{"formula": "a (001) superlattice of rock-salt MgO and BeO", "case": "2 and 1 cation planes in turn, stress-free, space group Cm, pseudocubic axes a ≤ b", "xc": "r2SCAN+rVV10", "remark": "not checked against measurements; the rock-salt cell is probably only metastable; functionals give different forms of the rock-salt cell; functionals disagree on how polar it is", "mean Mg polar displacement along the a axis [angstrom]": 0.092, "mean polar displacement Δ_Mg along b [angstrom]": 0.092, "mean Mg polar displacement along the c axis [angstrom]": 0.248, "ionic polarisation using formal charges [μC/cm²]": 82.7}